Simulation summary

When the (100) facet of CASN (CaAlSiN₃) in P2₁ (t_film = 4.9 Å) is calculated with N12-SX, the valence band maximum below the vacuum level is 3.7 eV.

When the (100) facet of orthorhombic silver indium selenide (t_film = 14.6 Å) is calculated with HISS, the valence band maximum below the vacuum level is 6.4 eV.

We ran HSE06+D3(BJ) on a 2D sheet of GaSF in R3m (thickness of 2 layers) (remark: doubtful) and found that its valence band maximum below the vacuum level is 4.2 eV.

We ran r2SCAN on the (10-11) surface of Ti2Se3 in R-3c (10.3 Å film) and found that its valence band maximum below the vacuum level is 5.1 eV.

When a 2D sheet of ZrICl in C2/m (1-layer-thick film) is calculated with rVV10, the valence band maximum below the vacuum level is 4.3 eV.

When the (001) surface of K2TeBr4I2 in C2/m (19.3 Å film) is calculated with HISS, the valence band maximum below the vacuum level is 6.6 eV.

We ran r2SCAN on the (100) facet of In₄GaAs₂Sb₃ in I-4m2 (t_film = 6.7 Å) and found that its valence band maximum below the vacuum level is 4.7 eV.

When the (010) facet of Cd₂HgS₂Se in Imm2 (t_film = 4.2 Å) is calculated with rev-vdW-DF2, the valence band maximum below the vacuum level is 5.7 eV.

We ran r2SCAN on the (110) facet of magnesium metasilicate post-perovskite (t_film = 7.7 Å) and found that its valence band maximum below the vacuum level is 6.2 eV.

We ran PBEsol on the (100) facet of Cs₂RuO₂Cl₄ in I4/mmm (t_film = 10.9 Å) and found that its valence band maximum below the vacuum level is 6.2 eV.

When a 2D sheet of indium(III) bromide (InBr₃) in C2/m (thickness of 3 layers) is calculated with r2SCAN+D3(BJ), the valence band maximum below the vacuum level is 7.5 eV.

When the (11-20) facet of KMgSbCl₆ in P312 (t_film = 6.7 Å) is calculated with r2SCAN+D3(BJ), the valence band maximum below the vacuum level is 7.5 eV.

We ran MS2 on the (100) facet of BeAs₂ in P2₁/c (t_film = 8.4 Å) and found that its valence band maximum below the vacuum level is 5.2 eV.

When the (100) surface of NiAlNO in P4/nmm (3.5 Å film) is calculated with r2SCAN, the valence band maximum below the vacuum level is 4.8 eV.

We ran r2SCAN on the (11-20) facet of MgCd₃S₃Se in P3m1 (t_film = 6.2 Å) and found that its valence band maximum below the vacuum level is 6.2 eV.

We ran MS-PBEl on the (11-20) facet of BeHgS₂ in R3m (t_film = 9.3 Å) and found that its valence band maximum below the vacuum level is 5.7 eV.

When the (11-20) facet of Rb₂LiCoCl₆ in P-3m1 (t_film = 13.7 Å) is calculated with HSE06, the valence band maximum below the vacuum level is 7.5 eV.

When the (110) facet of Ta₂SnO₆ in C2/m (t_film = 10.6 Å) is calculated with HSE06, the valence band maximum below the vacuum level is 7.8 eV.

We ran r2SCAN on the (010) facet of CdSn₅Se₆ in C2/m (t_film = 12.5 Å) and found that its valence band maximum below the vacuum level is 4.7 eV.

We ran r2SCAN+D4 on the (010) facet of LuSeO₃F in P2₁/m (t_film = 13.8 Å) and found that its valence band maximum below the vacuum level is 7.0 eV.

When the (100) facet of KCO₂H in Cmcm (t_film = 11.7 Å) is calculated with HLE17, the valence band maximum below the vacuum level is 8.6 eV.

When the (001) facet of CsAlSe₂ in C2/c (t_film = 22.2 Å) is calculated with HSEsol, the valence band maximum below the vacuum level is 5.8 eV.

We ran HSE06 on the (100) facet of cesium strontium chloride (CsSrCl₃) in P4/mbm (t_film = 11.6 Å) and found that its valence band maximum below the vacuum level is 7.7 eV.

When the (11-20) surface of CdInAsS in R3m (8.5 Å film) is calculated with r2SCAN, the valence band maximum below the vacuum level is 5.7 eV.